Computed values

Formula	Space group	Functional	Shear modulus G [GPa]	Elastic modulus (E) [GPa]
Cu6 Nb1 Ta1 Te8	P-4m2, no. 115	r2SCAN	23	57